When hexagonal Ta3AlC2 [P63/mmc] is calculated with DFT (PBEsol), the magnetization M is 0.00 μB per atom. When β-indium sulphide is calculated with hybrid DFT (HSE06), the magnetization M is 0.00 μB per atom. We ran r2SCAN+rVV10 on rhombohedral Al2Te3 (dialuminum tritelluride) [R-3c] and found that its magnetization M is 0.00 μB per atom. When orthorhombic SrCaGe [Pnma] is calculated with DFT (r2SCAN), the magnetization M is 0.00 μB per atom. When Fe9Ti3O16 [P-1] is calculated with r2SCAN+U, the magnetization M is 0.07 μB per atom. When cubic Rb2NaInCl6 [Fm-3m] is calculated with r2SCAN+rVV10, the magnetization M is 0.00 μB per atom. When cubic Sr2Ge (distrontium germanide) [Fm-3m] is calculated with DFT (r2SCAN), the magnetization M is 0.00 μB per atom. We ran r2SCAN+U on orthorhombic SrCr10O15 [Cmce] and found that its magnetization M is 0.00 μB per atom. We ran r2SCAN+U on monoclinic PbNi7Al16O32 [Cm] and found that its magnetization M is 0.04 μB per atom. When orthorhombic Ru6Al5Ge [Cmmm] is calculated with r2SCAN+rVV10, the magnetization M is 0.00 μB per atom. We ran DFT (PBEsol) on orthorhombic Sc3As2S [Immm] and found that its magnetization M is 0.00 μB per atom. When cementite-type Cr3C is calculated with DFT (r2SCAN), the magnetization M is 0.01 μB per atom. We ran DFT (PBEsol) on HfNi2Rh [P4/mmm] and found that its magnetization M is 0.00 μB per atom. We ran hybrid DFT (HSE06) on rhombohedral Na2HfTeO6 [R-3] and found that its magnetization M is 0.00 μB per atom. We ran r2SCANh on Zn16Se15S [Cm] and found that its magnetization M is 0.00 μB per atom. We ran r2SCAN+rVV10 on CdBe2Te3 [Fdd2] and found that its magnetization M is 0.00 μB per atom.